Computed values

* Nb3C4 [Immm], on the lattice of Nb3B4: PBEsol incompressibility 273 GPa
* LiHfRhPb [F-43m]: r2SCAN incompressibility 129 GPa